Computed values

Within AM05, Nb8CN7 (P-3m1) is found to have a mean density of states in a window of roughly ±0.4 eV centred on E_F of 0.274 states/eV per atom.
Zn substituting for Au in AuSb2 (Pa-3) (25% Zn) was studied in r2SCAN, where its mean density of states in a window of roughly ±0.4 eV centred on E_F equals 0.357 states/eV per atom.